When La8SnBi4Te3 in R-3m is calculated with r²SCAN+rVV10, the real dielectric function ε1(633 nm) is 9.7 and the imaginary relative permittivity (2nk) at 633 nm is 8.5.